Computed values

Crystal	Symmetry	Case	Theory	Computed energy gap [eV]	measured
Li2NbBiO6	#148	(11-20) slab, d_slab = 10.5 Å	DFT (PBE)	0.8	-
InGa2ScO6	#8	-	PBE0+D3(BJ)-ATM	4.8	-
LiAg2Ge	-	(110)-oriented film, thickness ~9 Å, Mg replacing the outermost Ag atoms	DFT-LDA	0.0	-
hafnium(IV) silicate	#141	-	HSEsol	7.2	HfSiO4 (amorphous): band gap = 6.0 eV
BiSb3Se4Te2	#6	2D form, 2-layer	DFT-LDA	0.4	-
Al2PAs	#160	(11-20) slab, d_slab = 3.9 Å	DFT-LDA	2.1	-
AuNiSn	-	(001) film, about 12 Å thick, with Sb for the outermost Sn	r2SCAN+rVV10	0.0	-
SnSiO4	Pmn21	(100) surface, 4.4 Å film	HSE06@PBE	1.4	-
Ga2AlSbAs2	I-4m2	-	optB88-vdW	0.3	-
TiSnS4	Imma	(110) surface, 5.0 Å film	DFT (r2SCAN)	1.0	-
Cu3Sn	#194	-	DFT-LDA	0.0	Cu3Sn (phase not stated): band gap = 0 eV (a metal, no gap)
Sn2Ge2HfSi3O16	#25	-	hybrid DFT (HSE06)	4.0	-